At the r2SCAN level, Bi1 O4 Y1 in P2/c shows a crystallographic density Dx of 7.61 g/cm3, a decomposition energy (negative if stable) of -7 meV per atom and an E_coh of 5.14 eV atom⁻¹.